We ran HSE06-D3(BJ)//r2SCAN+rVV10 with a ωB97M-V cluster correction on the etch step (*NH)SiF3 + H2O(g) → *NH2 + SiF3(OH)(g) (H2O breaking the last Si-N back bond) on α-cristobalite SiO$_2$(101) slab terminated by 4.9 single Si–OH groups per nm² of surface (1.63 nm² supercell) (remark: not checked against measurements; the reference surface relaxed to a lower form) and found that its adsorption energy of the pre-reaction complex (negative if exothermic) is -0.67 eV, its ΔE (separated reactants → separated products) is 0.03 eV and its reaction energy from separated reactants to adsorbed products is -0.92 eV.
When the etch step (*Ge)2(*GeBr)GeBr + NH3(g) → (*Ge)2(*GeBr)Ge(NH2) + HBr(g) (NH3 replacing Br) on germanium (100) surface in the 2×1 reconstruction with one bromine atom at each end of every dimer (1.28 nm² supercell) is calculated with rev-vdW-DF2//r2SCAN+rVV10 (remark: not checked against measurements), the adsorption energy of the pre-reaction complex (negative if exothermic) is -0.25 eV, the ΔE (separated reactants → separated products) is 0.77 eV, the reaction energy from separated reactants to adsorbed products is 0.57 eV and the energy required to desorb the volatile reaction product is 0.21 eV.